Computed values

Formula	Functional	Remark	Thermochemical threshold energy at 0 K [eV]
gas-phase ion-pair formation e⁻ + SnMeF2 → SnMeF⁺ + F⁻ + e⁻	B2GP-PLYP-D3(BJ)//ωB97X-D3(BJ)	not checked against measurements	8.78
gas-phase dissociative electron attachment e⁻ + PO(OMe)2 → P(OMe)2 + O⁻	PBE0-D3(BJ)//ωB97X-D3(BJ)	not checked against measurements	3.96